Calculated properties

## Zn5Fe2 in P4/mbm, No. 127
a learned potential, on slabs that it relaxed and DFT didn't results
mean surface energy γ of the equilibrium morphology (slabs relaxed by ML force field, not by DFT): 1.62 J/m^2
area fraction of the dominant facet family in the Wulff shape (MLIP-relaxed slabs, no DFT relaxation): 28 %
flatness of the equilibrium crystal shape from slabs relaxed with a machine-learning potential rather than DFT: 1
elongation of the Wulff construction from slabs optimized with a machine learning interatomic potential but not with DFT: 1.02
sphericity Ψ of the Wulff construction from slabs optimized with a machine-learned interatomic potential and not with DFT: 0.97